DFT results

We ran r²SCAN+rVV10 on the (0001) facet of trigonal In2HfF6 (P-3m1, no. 164) (In-terminated, with 3 F beneath) and found that its E_cleav is 18.6 meV Å⁻² and its directionally averaged tensile surface stress is -0.1 N/m.
We ran r²SCAN+rVV10 on the (001) facet of triclinic Bi2AlSe2BrCl4 (P-1, no. 2) (terminated by a half layer of Cl, with Al, 2 Cl, a half layer of Cl and Se beneath) and found that its E_cleav is 30.1 meV Å⁻² and its directionally averaged tensile surface stress is 0.1 N/m.
We ran r²SCAN+rVV10 on the (0001) facet of rhombohedral Pt2Te3 (R-3m, no. 166) (Te-terminated, with Pt, Te and Te beneath) and found that its E_cleav is 31.1 meV Å⁻² and its directionally averaged tensile surface stress is 1.1 N/m.
When the (0001) facet of trigonal ZrP2O6F2 (P-3m1, no. 164) (F-terminated, with P beneath) is calculated with r²SCAN+rVV10, the E_cleav is 18.3 meV Å⁻² and the directionally averaged tensile surface stress is 0.2 N/m.